First-principles data

[HSE] O vacancy with added N near the amorphous Al₂O₃/amorphous In₃GaZn₂O₈ interface, 0.4 angstroms inside the Al₂O₃ (amorphous) from interface 1 (remark: one site in one model; a metastable level; this method missed its lab check): (+1/0) charge transition level above the VBM of amorphous In₃GaZn₂O₈ = 1.67 eV, (0/-1) charge transition level above the VBM of amorphous In₃GaZn₂O₈ = 1.39 eV
[r²SCAN] interstitial O near the a-HfO₂/a-In₃GaZn₂O₈ interface, 1.0 Å into the amorphous HfO2 from interface 1, bonded to 1 In + 2 O at charge +2, bonded to 1 Hf + 1 In + 1 Zn at charge -2 (remark: one site in one model; a metastable level in HSE06; the glass itself may hold the carrier; the same calculation in HSE06 missed its lab check): (0/-1) charge transition level above the VBM of amorphous In₃GaZn₂O₈ = 0.81 eV, (-1/-2) charge transition level above the VBM of amorphous In₃GaZn₂O₈ = 0.45 eV